Computed values

Formula	Method	Remark	Log10 of the rate of crossing the barrier through the sheet in s⁻¹ (per opening, from the gas at 1 bar, 25 °C)	Log10 of the rate of crossing the barrier through the sheet in s⁻¹ (per opening, from the gas at 1 bar, 400 °C)
one Ne atom on free-standing monolayer 1H-MoS2 with a vacancy of one Mo and three of its S neighbours (cut from the upper face)	transition-state theory on rev-vdW-DF2 on r²SCAN+rVV10 geometries	not checked against measurements; the defect has reconstructed, with an atom moved to another site; rough, by a factor of ten or more; no tunnelling	-40.6	-14.4